DFT results

Compound; System; Method; Remark; Result
In-Ga-O in the amorphous phase (In:Ga at. ratio 1:1); "In atom (bonded to 4 O; 3.64 Å from the defect) at an O vacancy holding one H (charge -1; as H on metal; the missing O was bonded to 3 In; nearest metals In at 1.6 Å, In at 2.1 Å, Ga at 3.1 Å, In at 3.5 Å and In at 3.6 Å)"; r2SCAN meta-GGA; "not checked against measurements; a learned potential made the glass; it may ionize in a larger cell; metals trap two of the electrons, and in HSE06 such forms are almost never as stable as charge +1; without the cell's charged background, about 0.2 eV higher per unit of positive charge; with the core hole its sign may differ"; "initial-state contribution to the In 1s binding energy shift from the average over In atoms in the defect-free film -0.43 eV; change in the atom's initial-state In 1s binding energy on introducing the defect 0.05 eV"
amorphous indium gallium zinc oxide with an atomic ratio of In:Ga:Zn = 2:1:3; "In atom (bonded to 6 O; 3.60 Å from the defect) at interstitial H (charge -1; as H on metal; nearest metals Zn at 1.6 Å, Zn at 1.9 Å, Zn at 2.8 Å, Zn at 3.0 Å and In at 3.1 Å)"; r2SCAN meta-GGA; "not checked against measurements; a learned potential made the glass; the structure isn't a minimum in HSE06; usually not the lowest form at this charge; without the cell's charged background, about 0.2 eV higher per unit of positive charge; with the core hole its sign may differ"; "initial-state contribution to the In 1s binding energy shift from the average over In atoms in the defect-free film 0.06 eV; change in the atom's initial-state In 1s binding energy on introducing the defect 0.04 eV"
amorphous In-Ga-Zn oxide (In:Ga:Zn = 3:1:2); "In atom (bonded to 6 O; 2.84 Å from the defect) at interstitial H (charge +1; as a hydroxyl; nearest metals Ga at 2.7 Å, In at 2.8 Å, In at 2.8 Å, In at 2.8 Å and Zn at 2.9 Å)"; r2SCAN meta-GGA; "not checked against measurements; a learned potential made the glass; includes a lasting rearrangement of the glass; without the cell's charged background, about 0.2 eV higher per unit of positive charge; with the core hole its sign may differ"; "initial-state contribution to the In 1s binding energy shift from the average over In atoms in the defect-free film 0.28 eV; change in the atom's initial-state In 1s binding energy on introducing the defect -0.05 eV"
amorphous indium gallium zinc oxide with an atomic ratio of In:Ga:Zn = 10:1:1; "In atom (bonded to 5 O and 1 H; to 6 O without the defect; 2.01 Å from the defect) at an O vacancy holding one H (charge -1; as H on metal; the missing O was bonded to 3 In; nearest metals In at 2.1 Å, In at 2.2 Å, In at 2.4 Å, Ga at 2.9 Å and In at 3.5 Å)"; r2SCAN meta-GGA; "not checked against measurements; a learned potential made the glass; it may ionize in a larger cell; metals trap two of the electrons, and in HSE06 such forms are almost never as stable as charge +1; includes a lasting rearrangement of the glass; without the cell's charged background, about 0.2 eV higher per unit of positive charge; with the core hole its sign may differ"; "initial-state contribution to the In 1s binding energy shift from the average over In atoms in the defect-free film 0.10 eV; change in the atom's initial-state In 1s binding energy on introducing the defect 0.53 eV"
amorphous In-Ga-Zn oxide (In:Ga:Zn = 4:2:3); "In atom (bonded to 5 O; to 6 O without the defect; 2.60 Å from the defect) at an O vacancy (charge +2; the missing O was bonded to 4 In; nearest metals In at 2.3 Å, In at 2.3 Å, In at 2.6 Å, In at 2.6 Å and In at 3.3 Å)"; r2SCAN meta-GGA; "not checked against measurements; a learned potential made the glass; without the cell's charged background, about 0.2 eV higher per unit of positive charge; with the core hole its sign may differ"; "initial-state contribution to the In 1s binding energy shift from the average over In atoms in the defect-free film -0.04 eV; change in the atom's initial-state In 1s binding energy on introducing the defect 0.42 eV"
amorphous In-Ga-Zn oxide (In:Ga:Zn = 2:1:1); "In atom (bonded to 6 O; 3.92 Å from the defect) at interstitial H (charge -1; as a hydroxyl; nearest metals Ga at 2.4 Å, In at 2.5 Å, In at 2.6 Å, Zn at 2.7 Å and In at 3.0 Å)"; r2SCAN meta-GGA; "not checked against measurements; a learned potential made the glass; it may ionize in a larger cell; metals trap two of the electrons, and in HSE06 such forms are almost never as stable as charge +1; without the cell's charged background, about 0.2 eV higher per unit of positive charge; with the core hole its sign may differ"; "initial-state contribution to the In 1s binding energy shift from the average over In atoms in the defect-free film -0.04 eV; change in the atom's initial-state In 1s binding energy on introducing the defect -0.14 eV"
amorphous InGaZnO4 of low density (5.53 g/cm³); "In atom (bonded to 5 O; 3.99 Å from the defect) at interstitial H (charge +1; as a hydroxyl; nearest metals Zn at 2.5 Å, In at 2.6 Å, Zn at 2.6 Å, Ga at 2.7 Å and Zn at 2.9 Å)"; r2SCAN meta-GGA; "not checked against measurements; a learned potential made the glass; the structure isn't a minimum in HSE06; includes a lasting rearrangement of the glass; without the cell's charged background, about 0.2 eV higher per unit of positive charge; with the core hole its sign may differ"; "initial-state contribution to the In 1s binding energy shift from the average over In atoms in the defect-free film -0.46 eV; change in the atom's initial-state In 1s binding energy on introducing the defect -0.11 eV"
In-Ga-O in the amorphous phase (In:Ga at. ratio 3:1); "In atom (bonded to 4 O; to 5 O without the defect; 2.17 Å from the defect) at an O vacancy holding one H (charge -1; as H on metal; the missing O was bonded to 4 In; nearest metals Ga at 1.6 Å, In at 2.2 Å, In at 2.3 Å, In at 2.6 Å and In at 3.7 Å)"; r2SCAN meta-GGA; "not checked against measurements; a learned potential made the glass; it may ionize in a larger cell; metals trap two of the electrons, and in HSE06 such forms are almost never as stable as charge +1; without the cell's charged background, about 0.2 eV higher per unit of positive charge; with the core hole its sign may differ"; "initial-state contribution to the In 1s binding energy shift from the average over In atoms in the defect-free film -0.05 eV; change in the atom's initial-state In 1s binding energy on introducing the defect 0.22 eV"
amorphous indium gallium zinc oxide with an atomic ratio of In:Ga:Zn = 5:1:6; "In atom (bonded to 5 O; 3.93 Å from the defect) at an O vacancy holding two H (charge 0; as two H on metals; the missing O was bonded to 3 In; nearest metals In at 2.0 Å, In at 2.4 Å, In at 2.5 Å, In at 2.6 Å and In at 3.1 Å)"; r2SCAN meta-GGA; "not checked against measurements; a learned potential made the glass; includes a lasting rearrangement of the glass; with the core hole its sign may differ"; "initial-state contribution to the In 1s binding energy shift from the average over In atoms in the defect-free film -0.08 eV; change in the atom's initial-state In 1s binding energy on introducing the defect -0.23 eV"
amorphous indium gallium zinc oxide with an atomic ratio of In:Ga:Zn = 1:2:1; "In atom (neighbours O at 2.15, 2.15, 2.17, 2.18 and 2.18 Å; nearest metal Zn at 2.90 Å), quenched structure 4, no defects"; r2SCAN meta-GGA; "not checked against measurements; a learned potential made the glass"; initial-state contribution to the In 1s binding energy shift from the average over In atoms in the defect-free film 0.68 eV
amorphous indium gallium zinc oxide with an atomic ratio of In:Ga:Zn = 1:3:6; "In atom (bonded to 5 O and 1 H; to 6 O without the defect; 1.84 Å from the defect) at interstitial H (charge -1; as H on metal; nearest metals Zn at 1.7 Å, In at 1.8 Å, In at 2.7 Å, Zn at 3.3 Å and In at 3.4 Å)"; r2SCAN meta-GGA; "not checked against measurements; a learned potential made the glass; usually not the lowest form at this charge; without the cell's charged background, about 0.2 eV higher per unit of positive charge; with the core hole its sign may differ"; "initial-state contribution to the In 1s binding energy shift from the average over In atoms in the defect-free film 0.01 eV; change in the atom's initial-state In 1s binding energy on introducing the defect -0.44 eV"
In-Zn-O in the amorphous phase (In:Zn at. ratio 1:1); "In atom (bonded to 5 O and 1 H; to 6 O without the defect; 2.01 Å from the defect) at an O vacancy holding two H (charge +2; as one H on metal and a hydroxyl; the missing O was bonded to 4 In; nearest metals In at 2.0 Å, In at 2.1 Å, In at 2.4 Å, In at 2.6 Å and In at 3.5 Å)"; r2SCAN meta-GGA; "not checked against measurements; a learned potential made the glass; without the cell's charged background, about 0.2 eV higher per unit of positive charge; with the core hole its sign may differ"; "initial-state contribution to the In 1s binding energy shift from the average over In atoms in the defect-free film 0.37 eV; change in the atom's initial-state In 1s binding energy on introducing the defect 0.34 eV"
In-Zn-O in the amorphous phase (In:Zn at. ratio 5:1); "In atom (bonded to 6 O; 2.89 Å from the defect) at interstitial H (charge +1; as a hydroxyl; nearest metals In at 2.6 Å, In at 2.7 Å, In at 2.9 Å, In at 3.0 Å and In at 3.2 Å)"; r2SCAN meta-GGA; "not checked against measurements; a learned potential made the glass; without the cell's charged background, about 0.2 eV higher per unit of positive charge; with the core hole its sign may differ"; "initial-state contribution to the In 1s binding energy shift from the average over In atoms in the defect-free film 0.25 eV; change in the atom's initial-state In 1s binding energy on introducing the defect 0.34 eV"
amorphous In2O3; "In atom (bonded to 5 O; 3.95 Å from the defect) at an O vacancy holding one H (charge +1; as H on metal; the missing O was bonded to 4 In; nearest metals In at 2.0 Å, In at 2.5 Å, In at 2.6 Å, In at 3.0 Å and In at 3.7 Å)"; r2SCAN meta-GGA; "not checked against measurements; a learned potential made the glass; without the cell's charged background, about 0.2 eV higher per unit of positive charge; with the core hole its sign may differ"; "initial-state contribution to the In 1s binding energy shift from the average over In atoms in the defect-free film 0.13 eV; change in the atom's initial-state In 1s binding energy on introducing the defect 0.12 eV"
amorphous indium gallium zinc oxide with an atomic ratio of In:Ga:Zn = 5:1:3; "In atom (bonded to 5 O; 3.78 Å from the defect) at interstitial H (charge -1; as H on metal; nearest metals In at 1.9 Å, In at 2.1 Å, Ga at 2.2 Å, Zn at 3.0 Å and Zn at 3.1 Å)"; r2SCAN meta-GGA; "not checked against measurements; a learned potential made the glass; usually not the lowest form at this charge; without the cell's charged background, about 0.2 eV higher per unit of positive charge; with the core hole its sign may differ"; "initial-state contribution to the In 1s binding energy shift from the average over In atoms in the defect-free film 0.39 eV; change in the atom's initial-state In 1s binding energy on introducing the defect -0.11 eV"
amorphous indium gallium zinc oxide with an atomic ratio of In:Ga:Zn = 2:2:1; "In atom (bonded to 6 O; to 4 O without the defect; 2.77 Å from the defect) at interstitial H (charge -1; as a hydroxyl; nearest metals Zn at 2.4 Å, Zn at 2.5 Å, In at 2.8 Å, In at 2.9 Å and In at 2.9 Å)"; r2SCAN meta-GGA; "not checked against measurements; a learned potential made the glass; metals trap two of the electrons, and in HSE06 such forms are almost never as stable as charge +1; includes a lasting rearrangement of the glass; without the cell's charged background, about 0.2 eV higher per unit of positive charge; with the core hole its sign may differ"; "initial-state contribution to the In 1s binding energy shift from the average over In atoms in the defect-free film 0.00 eV; change in the atom's initial-state In 1s binding energy on introducing the defect -0.02 eV"
amorphous indium gallium zinc oxide with an atomic ratio of In:Ga:Zn = 1:1:4; "In atom (neighbours O at 2.16, 2.18, 2.21, 2.26, 2.35 and 2.39 Å; nearest metal Ga at 3.12 Å; 2.72 Å from the defect) at interstitial H (charge +1; as a hydroxyl; nearest metals Zn at 2.5 Å, Zn at 2.5 Å, In at 2.6 Å, Zn at 2.7 Å and In at 2.7 Å)"; r2SCAN meta-GGA; "not checked against measurements; a learned potential made the glass; includes a lasting rearrangement of the glass; without the cell's charged background, about 0.2 eV higher per unit of positive charge; with the core hole its sign may differ"; "initial-state contribution to the In 1s binding energy shift from the average over In atoms in the defect-free film 0.75 eV; change in the atom's initial-state In 1s binding energy on introducing the defect 0.36 eV"
amorphous indium gallium zinc oxide with an atomic ratio of In:Ga:Zn = 1:1:2; "In atom (bonded to 5 O and 1 H; to 5 O without the defect; 2.05 Å from the defect) at interstitial H (charge -1; as H on metal; nearest metals Zn at 1.7 Å, In at 2.1 Å, Zn at 2.3 Å, Ga at 2.6 Å and In at 3.2 Å)"; r2SCAN meta-GGA; "not checked against measurements; a learned potential made the glass; usually not the lowest form at this charge; without the cell's charged background, about 0.2 eV higher per unit of positive charge; with the core hole its sign may differ"; "initial-state contribution to the In 1s binding energy shift from the average over In atoms in the defect-free film -0.14 eV; change in the atom's initial-state In 1s binding energy on introducing the defect -0.28 eV"
amorphous In-Ga-Zn oxide (In:Ga:Zn = 1:3:2); "In atom (bonded to 6 O; 2.70 Å from the defect) at an O vacancy holding two H (charge +2; as one H on metal and a hydroxyl; the missing O was bonded to 2 Ga and 1 Zn; nearest metals Ga at 1.7 Å, Zn at 1.9 Å, Ga at 2.5 Å, Ga at 3.1 Å and In at 3.5 Å)"; r2SCAN meta-GGA; "not checked against measurements; a learned potential made the glass; without the cell's charged background, about 0.2 eV higher per unit of positive charge; with the core hole its sign may differ"; "initial-state contribution to the In 1s binding energy shift from the average over In atoms in the defect-free film -0.30 eV; change in the atom's initial-state In 1s binding energy on introducing the defect 0.29 eV"
In-Ga-O in the amorphous phase (In:Ga at. ratio 2:1); "In atom (bonded to 6 O; 3.72 Å from the defect) at an O vacancy (charge 0; the missing O was bonded to 1 In and 2 Ga; nearest metals Ga at 2.0 Å, In at 2.1 Å, Ga at 2.3 Å, In at 2.4 Å and In at 3.2 Å)"; r2SCAN meta-GGA; "not checked against measurements; a learned potential made the glass; with the core hole its sign may differ"; "initial-state contribution to the In 1s binding energy shift from the average over In atoms in the defect-free film 0.42 eV; change in the atom's initial-state In 1s binding energy on introducing the defect 0.04 eV"
amorphous indium gallium zinc oxide with an atomic ratio of In:Ga:Zn = 3:2:1; "In atom (bonded to 6 O; 3.01 Å from the defect) at interstitial H (charge -1; as a hydroxyl; nearest metals Ga at 2.3 Å, Zn at 2.5 Å, Ga at 2.6 Å, In at 2.8 Å and In at 2.8 Å)"; r2SCAN meta-GGA; "not checked against measurements; a learned potential made the glass; metals trap two of the electrons, and in HSE06 such forms are almost never as stable as charge +1; includes a lasting rearrangement of the glass; without the cell's charged background, about 0.2 eV higher per unit of positive charge; with the core hole its sign may differ"; "initial-state contribution to the In 1s binding energy shift from the average over In atoms in the defect-free film -0.18 eV; change in the atom's initial-state In 1s binding energy on introducing the defect 0.15 eV"
In-Zn-O in the amorphous phase (In:Zn at. ratio 1:5); "In atom (bonded to 6 O; 3.82 Å from the defect) at an O vacancy (charge 0; the missing O was bonded to 3 In; nearest metals In at 1.8 Å, In at 1.9 Å, In at 2.3 Å, Zn at 3.1 Å and Zn at 3.2 Å)"; r2SCAN meta-GGA; "not checked against measurements; a learned potential made the glass; with the core hole its sign may differ"; "initial-state contribution to the In 1s binding energy shift from the average over In atoms in the defect-free film -0.22 eV; change in the atom's initial-state In 1s binding energy on introducing the defect 0.05 eV"
amorphous indium gallium zinc oxide with an atomic ratio of In:Ga:Zn = 4:1:1; "In atom (neighbours O at 2.13, 2.14, 2.17, 2.27 and 2.34 Å; H at 1.85 Å; nearest metal In at 3.15 Å; 1.84 Å from the defect) at interstitial H (charge -1; as H on metal; nearest metals In at 1.8 Å, In at 1.9 Å, Zn at 3.1 Å, In at 3.3 Å and Ga at 3.3 Å)"; r2SCAN meta-GGA; "not checked against measurements; a learned potential made the glass; usually not the lowest form at this charge; without the cell's charged background, about 0.2 eV higher per unit of positive charge; with the core hole its sign may differ"; "initial-state contribution to the In 1s binding energy shift from the average over In atoms in the defect-free film 0.14 eV; change in the atom's initial-state In 1s binding energy on introducing the defect 0.19 eV"
In-Zn-O in the amorphous phase (In:Zn at. ratio 1:3); "In atom (bonded to 6 O; 3.89 Å from the defect) at an O vacancy (charge +2; the missing O was bonded to 1 In and 3 Zn; nearest metals Zn at 2.1 Å, In at 2.2 Å, Zn at 2.3 Å, Zn at 2.4 Å and In at 3.4 Å)"; r2SCAN meta-GGA; "not checked against measurements; a learned potential made the glass; includes a lasting rearrangement of the glass; without the cell's charged background, about 0.2 eV higher per unit of positive charge; with the core hole its sign may differ"; "initial-state contribution to the In 1s binding energy shift from the average over In atoms in the defect-free film -0.22 eV; change in the atom's initial-state In 1s binding energy on introducing the defect -0.17 eV"
amorphous In-Zn oxide (In:Zn = 1:2); "In atom (bonded to 6 O; 3.34 Å from the defect) at an O vacancy holding two H (charge 0; as two H on metals; the missing O was bonded to 4 In; nearest metals In at 2.3 Å, In at 2.6 Å, In at 2.6 Å, In at 2.8 Å and Zn at 3.0 Å)"; r2SCAN meta-GGA; "not checked against measurements; a learned potential made the glass; with the core hole its sign may differ"; "initial-state contribution to the In 1s binding energy shift from the average over In atoms in the defect-free film -0.01 eV; change in the atom's initial-state In 1s binding energy on introducing the defect -0.04 eV"
amorphous indium gallium zinc oxide with an atomic ratio of In:Ga:Zn = 3:1:1; "In atom (bonded to 6 O; 2.60 Å from the defect) at interstitial H (charge +1; as a hydroxyl; nearest metals In at 2.6 Å, In at 2.6 Å, In at 3.0 Å, Ga at 3.2 Å and In at 3.8 Å)"; r2SCAN meta-GGA; "not checked against measurements; a learned potential made the glass; without the cell's charged background, about 0.2 eV higher per unit of positive charge; with the core hole its sign may differ"; "initial-state contribution to the In 1s binding energy shift from the average over In atoms in the defect-free film 0.31 eV; change in the atom's initial-state In 1s binding energy on introducing the defect 0.28 eV"
In-Zn-O in the amorphous phase (In:Zn at. ratio 2:1); "In atom (bonded to 6 O; 3.38 Å from the defect) at an O vacancy holding two H (charge 0; as two H on metals; the missing O was bonded to 2 In and 2 Zn; nearest metals In at 2.1 Å, Zn at 2.2 Å, Zn at 2.3 Å, In at 2.3 Å and Zn at 3.3 Å)"; r2SCAN meta-GGA; "not checked against measurements; a learned potential made the glass; with the core hole its sign may differ"; "initial-state contribution to the In 1s binding energy shift from the average over In atoms in the defect-free film 0.16 eV; change in the atom's initial-state In 1s binding energy on introducing the defect 0.24 eV"